Computed values

parallel-plate capacitor of wurtzite-type Al0.67Sc0.33N(0001) with both Mo(110) plates grounded, 8 cation planes thick, ordered alloy with zigzag chains of the rarer cation, bcc Mo strained to fit the film, abrupt single-domain model, with 1/3 N removed and 1/3 O added for each outermost cation at its top interface, polarized toward the top interface, at the interface that the polarization points away from
functional: r²SCAN+rVV10
remark: not checked against measurements
2D density of N(film)···Mo(electrode) close contacts: 19.3 per nm²
shortest N(film)–Mo(electrode) distance: 2.07 Å
average length of interfacial contacts between N atoms of the film and Mo atoms of the electrode: 2.33 Å
2D density of Al(film)···Mo(electrode) close contacts: 13.3 per nm²
shortest Al(film)–Mo(electrode) distance: 2.66 Å
average length of interfacial contacts between Al atoms of the film and Mo atoms of the electrode: 2.92 Å

fluorinated α-Al2O3(0001), θ(F) = 10.2 nm⁻², ligand transfer F* + Al(CH3)3 → CH3* + AlF(CH3)2, which hands CH3 to a top Al atom (originally bonded to 2 O and 2 F), 1.37 nm² cell
functional: RPBE//r²SCAN+rVV10
remark: not checked against measurements; the starting site has a lower form
lowest bound-state energy found, referenced to the separated reactants: -1.42 eV
E(separated products) − E(most strongly bound state found): 1.03 eV

the gas-phase ligand exchange Al(C2H5)2F + Zn(C2H5)2 → Al(C2H5)3 + Zn(C2H5)F
functional: collision-limit rate theory on ωB97M-V//ωB97X-D3(BJ)
remark: not checked against measurements; no saddle was found, and the real rate may be far lower
upper limit to log₁₀ k at 100 °C (high-pressure limit, k in cm³ molecule⁻¹ s⁻¹): -22.3
upper limit to log₁₀ k at 200 °C (high-pressure limit, k in cm³ molecule⁻¹ s⁻¹): -19.7
upper limit to log₁₀ k at 300 °C (high-pressure limit, k in cm³ molecule⁻¹ s⁻¹): -18.0
upper limit to log₁₀ k at 400 °C (high-pressure limit, k in cm³ molecule⁻¹ s⁻¹): -16.8

bare Ir(111), C atom (in C2H6Al; bonded to 3 H and Al) of the adsorbed product of the step AlHMe2 → AlMe2* + H*, coverage 0.98 per nm²
functional: PBEsol ΔSCF on r²SCAN+rVV10 geometries
remark: not checked against measurements; the product may have lower forms
core-level C 1s binding-energy shift (relative to C bonded to 3 H and Al in gaseous AlHMe2, after adding the adsorbate-free surface's work function): -0.76 eV